Calculated properties

formula & space group & system & theory & remark & result \\
\hline
AlN (aluminum nitride) & P6₃mc, no. 186 & C_i at the mixed-type threading dislocation (b = a+c), b = 1/3⟨11-23⟩, line direction [0001], slip plane (1-100), lowest-energy core found, one defect every 10.0 Å along the line & HSE06 on r2SCAN geometries & the same calculation in r2SCAN missed its lab check in Si; may not be converged with the cell's size & binding energy to the dislocation (positive if they attract, Fermi level 1.35 eV above the valence band) 5.58 eV; binding energy to the dislocation (positive if they attract, Fermi level 4.15 eV above the valence band) 6.00 eV \\
Si (silicon) & Fd-3m, no. 227 & Al_i at the 90° Shockley partial, Burgers vector 1/6⟨112⟩, line along ⟨110⟩, glide plane (111), core structure: glide set, with the single-period reconstruction, one defect per 15.4 Å of line & HSE06 on r2SCAN geometries & the same calculation in r2SCAN missed its lab check; the clean core has a lower form, which was corrected for & binding energy to the dislocation (positive if they attract, Fermi level 0.1 eV above the valence band) 0.89 eV; binding energy to the dislocation (positive if they attract, Fermi level 0.98 eV above the valence band) 1.65 eV \\
SiC & F-43m & interstitial He at the Si core of the Lomer edge dislocation, Burgers vector 1/2⟨110⟩, line along ⟨110⟩, glide plane (001), core structure: 5/7 ring, one defect per 12.3 Å of line & HSE06 on r2SCAN geometries & the same calculation in r2SCAN missed its lab check in Si; the crystal between the cell's cores is strongly sheared & binding energy to the dislocation (positive if they attract, charge 0) 1.47 eV \\
Rh (rhodium metal) & Fm-3m, no. 225 & phosphorus replacing rhodium at the pure edge (1/2)⟨110⟩ dislocation, dislocation with b = 1/2⟨110⟩ lying along ⟨112⟩ in the (111) slip plane, defect–image distance 9.3 Å along the line & PBEsol & the same calculation in r2SCAN missed its lab check in other metals & binding energy to the dislocation (positive if they attract) 1.00 eV \\
ZnS (zinc sulphide) & F-43m, no. 216 & Cu substituting for Zn at an undissociated screw dislocation, Burgers vector 1/2⟨110⟩, line along ⟨110⟩, core structure: shuffle set, in the middle of a six-membered ring, one defect per 15.2 Å of line & dielectric-dependent r2SCAN hybrid on r2SCAN geometries & the same calculation in r2SCAN missed its lab check in Si & binding energy to the dislocation (positive if they attract, charge -1) 0.27 eV \\
InP (indium(III) phosphide) & F-43m, no. 216 & Si substituting for In at the In-core Lomer edge dislocation, Burgers vector 1/2⟨110⟩, line along ⟨110⟩, glide plane (001), core structure: 5/7 ring, one defect per 16.7 Å of line & r²SCAN & this method missed its lab check in Si; includes the potential of a charged line, which depends on the cell; the crystal between the cell's cores is strongly sheared & binding energy to the dislocation (positive if they attract, charge +1) 1.44 eV \\
GaAs (gallium(III) arsenide) & F-43m, no. 216 & substitutional Si on the As site at the Ga core of the Lomer edge dislocation, Burgers vector 1/2⟨110⟩, line along ⟨110⟩, glide plane (001), core structure: 5/7 ring, one defect per 16.0 Å of line & r²SCAN & this method missed its lab check in Si; may be much too strong, as the cell's other dislocations add to the shear; the clean dislocation would itself be charged; includes the potential of a charged line, which depends on the cell; the crystal between the cell's cores is strongly sheared & binding energy to the dislocation (positive if they attract, charge -1) 0.11 eV \\
GaN (gallium(III) nitride) & P6₃mc, no. 186 & sodium on the gallium sublattice at a threading edge dislocation with b = 1/3⟨11-20⟩, Burgers vector 1/3⟨11-20⟩, line along [0001], glide plane (1-100), core structure: 8 ring, one defect per 10.4 Å of line & r²SCAN & this method missed its lab check in Si; the clean core has a lower form, which was corrected for; the core shifts or is rebuilt, so it depends on the defects' spacing & binding energy to the dislocation (positive if they attract, Fermi level at mid-gap, charge -1 at the core and -2 in the bulk) 2.53 eV; binding energy to the dislocation (positive if they attract, charge 0) 3.15 eV; binding energy to the dislocation (positive if they attract, charge -1) 2.89 eV; binding energy to the dislocation (positive if they attract, charge -2) 2.37 eV \\
Ge (germanium) & Fd-3m, no. 227 & C interstitial at the perfect screw (0°) dislocation, Burgers vector 1/2⟨110⟩, line along ⟨110⟩, core structure: glide set, reconstructed with a double period, one defect per 16.1 Å of line & r²SCAN & this method missed its lab check in Si & binding energy to the dislocation (positive if they attract, Fermi level 0.05 eV above the valence band) 2.20 eV; binding energy to the dislocation (positive if they attract, Fermi level 0.15 eV above the valence band) 2.30 eV \\
C (carbon) & Fd-3m, no. 227 & B_C at the 60° perfect dislocation, Burgers vector 1/2⟨110⟩, line along ⟨110⟩, glide plane (111), core structure: glide set, with a 5/7 ring and its core atoms paired along the line, one defect per 10.1 Å of line & r²SCAN & this method missed its lab check in Si & binding energy to the dislocation (positive if they attract, charge -1) 1.38 eV \\
GaSb (gallium antimonide) & F-43m, no. 216 & Zn_Ga substitutional defect at a 30° Shockley partial with Ga core, Burgers vector 1/6⟨112⟩, line along ⟨110⟩, glide plane (111), core structure: glide set, with its core atoms paired along the line, one defect per 17.3 Å of line & HSE06 on r2SCAN geometries & the same calculation in r2SCAN missed its lab check in Si; includes the potential of a charged line, which depends on the cell; an electronic state is unsure & binding energy to the dislocation (positive if they attract, Fermi level 0.1 eV above the valence band) 0.44 eV; binding energy to the dislocation (positive if they attract, Fermi level 0.69 eV above the valence band) 0.02 eV \\
Ag (elemental silver) & Fm-3m, no. 225 & molybdenum replacing silver at the pure edge (1/2)⟨110⟩ dislocation, dislocation with b = 1/2⟨110⟩ lying along ⟨112⟩ in the (111) slip plane, defect–image distance 9.9 Å along the line & PBEsol & the same calculation in r2SCAN missed its lab check; only the best place tried, as it's hardly bound or is repelled & binding energy to the dislocation (positive if they attract) -0.02 eV \\
GaP (gallium(III) phosphide) & F-43m, no. 216 & Zn interstitial at the P-core Lomer dislocation, Burgers vector 1/2⟨110⟩, line along ⟨110⟩, glide plane (001), core structure: 5/7 ring, one defect per 15.4 Å of line & HSE06 on r2SCAN geometries & the same calculation in r2SCAN missed its lab check in Si; may be much too strong, as the cell's other dislocations add to the shear; the crystal between the cell's cores is strongly sheared & binding energy to the dislocation (positive if they attract, Fermi level at mid-gap, charge 0 at the core and +2 in the bulk) 1.50 eV; binding energy to the dislocation (positive if they attract, charge +2) 0.11 eV; binding energy to the dislocation (positive if they attract, charge 0) 1.79 eV \\
AlAs (aluminum arsenide) & F-43m, no. 216 & B-on-Al substitution at the As-core perfect 60° dislocation, Burgers vector 1/2⟨110⟩, line along ⟨110⟩, glide plane (111), core structure: glide set, with a 5/7 ring and a single period, one defect per 16.1 Å of line & r²SCAN & this method missed its lab check in Si & binding energy to the dislocation (positive if they attract, charge 0) 0.62 eV \\
BAs (boron arsenide) & F-43m, no. 216 & N substituting for As at the B core of a 90° Shockley partial, Burgers vector 1/6⟨112⟩, line along ⟨110⟩, glide plane (111), core structure: glide set, with the double-period reconstruction, one defect per 13.5 Å of line & HSE06 on r2SCAN geometries & the same calculation in r2SCAN missed its lab check in Si & binding energy to the dislocation (positive if they attract, Fermi level 0.13 eV above the valence band) 0.99 eV; binding energy to the dislocation (positive if they attract, Fermi level 0.98 eV above the valence band) 0.95 eV \\
Ru (ruthenium metal) & P6₃/mmc, no. 194 & Pd substituting for Ru at the basal ⟨a⟩ edge dislocation, b = 1/3⟨11-20⟩, ξ ∥ ⟨1-100⟩, gliding on (0001), periodic images of the defect 9.3 Å apart along the line & PBEsol & the same calculation in r2SCAN missed its lab check in other metals & binding energy to the dislocation (positive if they attract) 0.79 eV \\
Au (gold) & Fm-3m, no. 225 & N interstitial at the 60° 1/2⟨110⟩ dislocation, dislocation with b = 1/2⟨110⟩ lying along ⟨110⟩ in the (111) slip plane, defect–image distance 8.7 Å along the line & PBEsol & the same calculation in r2SCAN missed its lab check in other metals & binding energy to the dislocation (positive if they attract) 0.46 eV \\
Ta (tantalum metal) & Im-3m, no. 229 & N_i at the pure edge dislocation, b = (1/2)⟨111⟩,, dislocation with b = 1/2⟨111⟩ lying along ⟨112⟩ in the (110) slip plane, defect–image distance 8.0 Å along the line & r2SCAN on PBEsol geometries & this method missed its lab check & binding energy to the dislocation (positive if they attract) 0.28 eV \\
AlSb (aluminum antimonide) & F-43m, no. 216 & Be substituting for Al at the Sb core of a 30° Shockley partial, Burgers vector 1/6⟨112⟩, line along ⟨110⟩, glide plane (111), core structure: glide set, with its core atoms paired along the line, one defect per 17.5 Å of line & dielectric-dependent r2SCAN hybrid on r2SCAN geometries & the same calculation in r2SCAN missed its lab check in Si; includes the potential of a charged line, which depends on the cell & binding energy to the dislocation (positive if they attract, charge -1) 0.26 eV \\